Computed values

compound	symmetry	case	functional	remark	result
(010)-oriented eta2-CuAl surface	-	-	RPBE	on (010), nearest to Al	activation barrier E_a for dissociating gaseous N2 on the surface, calculated with the RPBE functional 1.34 eV; dissociative chemisorption energy of N2 with fragments on neighbouring sites at the RPBE level 0.16 eV
(101)-oriented orthorhombic manganese tetraboride surface	Pnnm	-	RPBE	on (101), next to B and Mn	activation barrier E_a for dissociating gaseous N2 on the surface, calculated with the RPBE functional 1.83 eV; N2 dissociation TS energy (RPBE) 1.827 eV
La2Rh2Au	Cmmm	(111) surface	RPBE	on (111), next to La and Rh	activation barrier E_a for dissociating gaseous N2 on the surface, calculated with the RPBE functional 1.89 eV; N2 dissociation TS energy (RPBE) 1.885 eV; dissociative chemisorption energy of N2 with fragments on neighbouring sites at the RPBE level 0.60 eV
(001)-oriented tetragonal SrEu2Zn surface	P4/mmm	-	RPBE	on the Sr side of (001), nearest to Sr	activation barrier E_a for dissociating gaseous N2 on the surface, calculated with the RPBE functional 0.07 eV
(010)-oriented orthorhombic NiGeSb surface	Pbca	-	RPBE	on (010), nearest to Ge and Ni	activation barrier E_a for dissociating gaseous N2 on the surface, calculated with the RPBE functional 4.18 eV; N2 dissociation TS energy (RPBE) 4.18 eV; dissociative chemisorption energy of N2 with fragments on neighbouring sites at the RPBE level 3.60 eV
(210)-oriented orthorhombic CrNiP surface	Pnma	-	RPBE	on (210), next to Cr and Ni	activation barrier E_a for dissociating gaseous N2 on the surface, calculated with the RPBE functional 2.99 eV
(100)-oriented tetragonal CaMnC surface	P42/nnm	-	RPBE	on the second side of (100), nearest to Mn	activation barrier E_a for dissociating gaseous N2 on the surface, calculated with the RPBE functional 0.09 eV
(112)-oriented tetragonal LaCu2Ge2 surface	I4/mmm	-	RPBE	on (112), next to Cu, Ge and La	activation barrier E_a for dissociating gaseous N2 on the surface, calculated with the RPBE functional 2.68 eV; dissociation barrier of adsorbed N2 (RPBE) 2.77 eV; N2 dissociation TS energy (RPBE) 2.628 eV
(210)-oriented A15 trivanadium silicide surface	-	-	RPBE	on (210), with the saddle 1.91 eV below the gas	activation barrier E_a for dissociating gaseous N2 on the surface, calculated with the RPBE functional 0.00 eV
(20-21)-oriented hexagonal Sr2NiGe3 surface	P6/mmm	-	RPBE	on (20−21), next to Ge, Ni and Sr	activation barrier E_a for dissociating gaseous N2 on the surface, calculated with the RPBE functional 2.20 eV; dissociation barrier of adsorbed N2 (RPBE) 3.03 eV; N2 dissociation TS energy (RPBE) 2.205 eV; dissociative chemisorption energy of N2 with fragments on neighbouring sites at the RPBE level 1.94 eV
Zr4GaN2	Cmcm	(130) surface	RPBE	on (130), with the saddle 0.47 eV below the gas	activation barrier E_a for dissociating gaseous N2 on the surface, calculated with the RPBE functional 0.00 eV
(112)-oriented tetragonal Ta2ZnGa5 surface	P-4m2	-	RPBE	on (112), next to Ga, Ta and Zn	activation barrier E_a for dissociating gaseous N2 on the surface, calculated with the RPBE functional 1.62 eV; dissociation barrier of adsorbed N2 (RPBE) 2.29 eV; N2 dissociation TS energy (RPBE) 1.62 eV